PBEsol (partly with r2SCAN force constants) + T-matrix run on ZnInGaO4 (R3m, No. 160), niobium-on-gallium substitution, ordered model, charge +2 (remark: not checked against measurements; the defect's scattering is probably a little low; a charged defect's resonance can depend on the cell's size; the real, disordered material conducts heat much less well) finished: lowest resonant phonon-scattering frequency, sharp or broad, from the scattering phase shifts = 2.9 THz
PBEsol (partly with r2SCAN force constants) + T-matrix run on 4H-SiC, gold-on-silicon substitution, 4H polytype, hexagonal (h) Si site, neutral, 3 unpaired electrons (remark: not checked against measurements; leaves out scattering by the defect's spin or reorientation; from a small supercell, whose images affect the defect strongly) finished: lowest resonant phonon-scattering frequency, sharp or broad, from the scattering phase shifts = 2.8 THz
r2SCAN + T-matrix run on wurtzite BeO (P63mc), Sb on Be's site, charge +1 (remark: not checked against measurements; the defect's scattering is probably a little low; a charged defect's resonance can depend on the cell's size) finished: lowest resonant phonon-scattering frequency, sharp or broad, from the scattering phase shifts = 1.8 THz
HSE06 (partly with r2SCAN force constants) + T-matrix run on bixbyite In2O3 (Ia-3), Sn on In's site, S6-symmetric In site, charge +1 (remark: not checked against measurements; the defect's scattering is probably a little low; a charged defect's resonance can depend on the cell's size) finished: lowest resonant phonon-scattering frequency, sharp or broad, from the scattering phase shifts = 3.7 THz
r2SCAN + T-matrix run on corundum (Al2O3), silicon-on-aluminum substitution, charge -1 (remark: not checked against measurements; the defect's scattering is probably a little low; a charged defect's resonance can depend on the cell's size) finished: lowest resonant phonon-scattering frequency, sharp or broad, from the scattering phase shifts = 5.1 THz
PBEsol (partly with r2SCAN force constants) + T-matrix run on BN (F-43m, No. 216), magnesium-on-boron substitution, charge +1, 2 unpaired electrons (remark: not checked against measurements; the defect's scattering is probably a little low; a charged defect's resonance can depend on the cell's size; leaves out scattering by the defect's spin or reorientation; rough, as its spin state depends on the k-points) finished: lowest resonant phonon-scattering frequency, sharp or broad, from the scattering phase shifts = 8.6 THz
HSE06 (partly with r2SCAN force constants) + T-matrix run on Si-I, tungsten interstitial defect, neutral (remark: not checked against measurements; from a small supercell, whose images affect the defect strongly) finished: lowest resonant phonon-scattering frequency, sharp or broad, from the scattering phase shifts = 5.5 THz